Simulation summary

Within PBEsol, the Ba2O(1 0 0) surface [P4/nmm, No. 129] (12.6 Å film) is found to have a surface energy of 0.3 J/m2.
Within r2SCAN+SOC, a neutral nitrogen vacancy (site 2 of 3) in Ti7HfN4 [Imm2, No. 44] (36-atom cell, from the pure elements) (remark: doubtful: it includes the strain energy of another functional's geometry) is found to have a defect formation energy of 4.6 eV.